Ge2SnS3Se3 (P3m1)
functional: HLE17
remark: doubtful: the gap is so narrow that the bands may be inverted
hole mass (harmonic mean over directions): 0.560 m_e

SrHgF4 (P4/mmm)
functional: HSE12s
calculated band gap: 4.7 eV

Ca3CdO4 (Pmmm), -1% equibiaxial strain in (001)
functional: DFT-r2SCAN
remark: without LO-TO splitting
highest zone-center phonon: 469 cm⁻¹

Pt2Ni4AlGe5 (I4/mmm)
functional: PET-OMat-S (machine-learned potential)
elastic constant C11: 125.4 GPa
elastic constant C12: 130.8 GPa
elastic constant C13: 117.1 GPa
elastic constant C33: 122.1 GPa
elastic constant C44: -17.97 GPa

LaSc3S4 (Pm-3m), +1.5% biaxial strain in the (001) plane, other dimensions held
functional: DFT-r2SCAN
density of states within about 0.2 eV of the Fermi level: 0.606 states/eV per atom
energy relative to the unstrained cell: 6.929 meV/atom
mean in-plane stress, positive in tension: 3.455 GPa

CuGePS (R3m)
functional: DFT-r2SCAN
remark: doubtful: the gap is so narrow that the bands may be crossed or inverted
calculated band gap: 0.0 eV

CsLiSe (P42/mmc)
functional: DFT-HSE06
volume: 39 Å³ per atom

Mo3SSe5 (P3m1)
functional: r²SCAN+rVV10
remark: without LO-TO splitting
highest zone-center phonon: 379 cm⁻¹